DFT results

Re impurity at the bcc-Mo Σ11(332)[1-10] STGB, A = 0.93 nm² per solute; RPBE (remark: the same calculation in r2SCAN missed its lab check); solute segregation energy to the lowest-energy site from a substitutional site in bulk Mo (negative if bound): -0.48 eV